Computed values

We ran PBEsol on a (112̄0)-oriented ZnCoIr₂ surface (space group R3m, No. 160) (5.4 Å film) and found that its calculated band gap is 0.00 eV.
We ran HSE06 on a (100)-oriented InV₂ surface (space group I4/mmm, No. 139) (4.7 Å film) and found that its calculated band gap is 0.00 eV.
We ran r2SCAN+rVV10 on a nanosheet of InSbS₄ (space group P2/m, No. 10) (1 layer) and found that its calculated band gap is 0.75 eV.
We ran HSE06 on BaPdTe (space group Fdd2) and found that its calculated band gap is 1.04 eV.